O3 adsorbed on 4H-SiC(000-1), with one H on each top C atom, coverage 1.02 per nm², intact | HSE06-D3//r2SCAN+rVV10 (remark: not checked against measurements; the program warned about an electronic state; the gap nearly closes, so it's sensitive to the cell and method) | energy of adsorption, negative when adsorption is favorable -0.22 eV
bixbyite In2O3, ruthenium replacing indium, In site of S6 symmetry, q = +2, 3 unpaired electrons | DFT-r2SCAN | on-site spring constant k_min of ruthenium in the most compliant direction 24.4 eV/Å² | Ru self-force constant in the principal direction of intermediate stiffness 33.9 eV/Å² | on-site force constant of Ru along the stiffest direction 33.9 eV/Å²